DFT results

GGA-PBE gives Sn₃PbSe₄ (space group Pm3̄m, No. 221) an energy of mixing from PbSe and SnSe in the Fm-3m structure of 5.241 meV/atom.

GGA-PBEsol predicts that SnPb₃Se₄ (space group Pm3̄m, No. 221) (remark: doubtful: the cell and its end members may not have kept one structure) has an energy of mixing from PbSe and SnSe in the Fm-3m structure of 5.418 meV/atom.